Computed values

## tetragonal SrNbO$_{3}$
SCAN results
electronic density of states near the Fermi level (within about 0.2 eV): 0.255 states/eV per atom

## NbCo2 (Fd-3m), -0.5% biaxial strain in the (111) plane
PBEsol results
electronic density of states near the Fermi level (within about 0.2 eV): 1.537 states/eV per atom
elastic strain energy: 1.064 meV per atom
direction-averaged in-plane stress σ$_{ip}$ (positive for tension): -2.573 GPa

## rock-salt TiN (Fm$\bar{3}$m)
LAK results
electronic density of states near the Fermi level (within about 0.2 eV): 0.419 states/eV per atom
avg. Fermi velocity v$_{F}$: 7.191 10⁵ m/s
G$_{H}$: 187.4 GPa
modulus of elasticity (Hill average): 458.5 GPa
elastic stiffness constant C$_{11}$: 580.9 GPa
elastic stiffness constant C$_{12}$: 123.9 GPa
expt.: shear modulus 192 GPa (cubic), Young's modulus 350 GPa, C11 631 GPa (cubic), C12 165 GPa (cubic)

## dhcp Pd, under biaxial strain of +2% in the (0001) plane
PBE results
electronic density of states near the Fermi level (within about 0.2 eV): 2.316 states/eV per atom
avg. Fermi velocity v$_{F}$: 2.100 10⁵ m/s
elastic strain energy: 9.060 meV per atom
direction-averaged in-plane stress σ$_{ip}$ (positive for tension): 4.405 GPa

## cubic TiNbRuAl intermetallic (F$\bar{4}$3m), pressure: 2.5 GPa
PBEsol results
electronic density of states near the Fermi level (within about 0.2 eV): 1.260 states/eV per atom
avg. Fermi velocity v$_{F}$: 2.541 10⁵ m/s

## tetragonal scandium iridium silicide (ScIrSi$_{3}$) (I4mm), under uniaxial strain of +4.5% in the [110] direction
r2SCAN+rVV10 results
electronic density of states near the Fermi level (within about 0.2 eV): 0.288 states/eV per atom

## cubic PdCu$_{3}$ intermetallic (Pm$\bar{3}$m), at the lattice parameters of PdAu$_{3}$
PBEsol results
electronic density of states near the Fermi level (within about 0.2 eV): 0.418 states/eV per atom
avg. Fermi velocity v$_{F}$: 6.646 10⁵ m/s

## tetragonal lanthanum indium nitride (LaInN$_{2}$) (P4/mmm), pressure: 12 GPa
r2SCAN results
electronic density of states near the Fermi level (within about 0.2 eV): 0.183 states/eV per atom

## orthorhombic indium gold antimonide (InAu$_{2}$Sb$_{3}$) (Imm2)
TPSS results
electronic density of states near the Fermi level (within about 0.2 eV): 0.460 states/eV per atom

## tetragonal Ni$_{2}$Cu$_{3}$Al$_{3}$ intermetallic (P4mm)
r2SCAN results
electronic density of states near the Fermi level (within about 0.2 eV): 0.378 states/eV per atom

## hexagonal niobium gallium phosphide (NbGaP) (P$\bar{6}$2m)
LDA results
electronic density of states near the Fermi level (within about 0.2 eV): 0.509 states/eV per atom

## tetragonal Ru$_{2}$CoCuAl$_{2}$ intermetallic (P4/mmm), at the lattice parameters of Ru$_{2}$IrCuAl$_{2}$
PBE results
electronic density of states near the Fermi level (within about 0.2 eV): 1.207 states/eV per atom
ħω_p (directional average): 4.480 eV
unscreened plasma energy in the basal plane: 5.064 eV
mean ρ$_{0}$ × λ over crystal directions: 8.364 10⁻¹⁶ Ω m²
basal-plane ρλ: 6.783 10⁻¹⁶ Ω m²
product of resistivity and electron mean free path along the c direction: 15.67 10⁻¹⁶ Ω m²

## rhombohedral HfTaCSi (R3m)
PBEsol results
electronic density of states near the Fermi level (within about 0.2 eV): 0.564 states/eV per atom
avg. Fermi velocity v$_{F}$: 4.406 10⁵ m/s

## tetragonal molybdenum palladium nickel germanide (MoPd$_{2}$NiGe$_{2}$) (P$\bar{4}$m2)
WC results
electronic density of states near the Fermi level (within about 0.2 eV): 1.027 states/eV per atom

## tetragonal lead niobium tin sulfide (Pb$_{2}$NbSnS$_{6}$) (P4/mmm)
MS2 results
electronic density of states near the Fermi level (within about 0.2 eV): 0.185 states/eV per atom

## HfSn3Se8, sheet
PBEsol results
remark: doubtful
electronic density of states near the Fermi level (within about 0.2 eV): 0.093 states/eV per atom

## hexagonal Sc$_{2}$In intermetallic (P6$_{3}$/mmc), under biaxial strain of +1% in the (11$\bar{2}$0) plane
SCAN results
electronic density of states near the Fermi level (within about 0.2 eV): 1.270 states/eV per atom

## cubic perovskite BaNbO3 (Pm-3m)
AM05 results
electronic density of states near the Fermi level (within about 0.2 eV): 0.243 states/eV per atom

## hexagonal Zn$_{2}$PBr (P$\bar{6}$m2)
revTPSS results
electronic density of states near the Fermi level (within about 0.2 eV): 0.125 states/eV per atom

## TaMoS2Te2 (P3m1)
optB88-vdW results
electronic density of states near the Fermi level (within about 0.2 eV): 0.577 states/eV per atom

## hexagonal LaIr$_{5}$ intermetallic (P6/mmm)
WC results
electronic density of states near the Fermi level (within about 0.2 eV): 1.316 states/eV per atom

## orthorhombic CoMo$_{2}$ intermetallic (Fmmm)
vdW-DF-cx results
electronic density of states near the Fermi level (within about 0.2 eV): 0.590 states/eV per atom
avg. Fermi velocity v$_{F}$: 4.863 10⁵ m/s
G$_{H}$: 79.88 GPa
modulus of elasticity (Hill average): 218.8 GPa
Hill-averaged Poisson ratio: 0.369
longitudinal wave speed c$_{L}$ in a polycrystal: 6.156 km/s

## double perovskite Ba$_{2}$LiOsO$_{6}$, under biaxial strain of +1.5% in the (111) plane
PW91 results
electronic density of states near the Fermi level (within about 0.2 eV): 0.527 states/eV per atom

## Ta3WN4 (Imm2), -1% biaxial strain in the (010) plane
r2SCAN results
electronic density of states near the Fermi level (within about 0.2 eV): 0.278 states/eV per atom
elastic strain energy: 5.502 meV per atom
direction-averaged in-plane stress σ$_{ip}$ (positive for tension): -8.222 GPa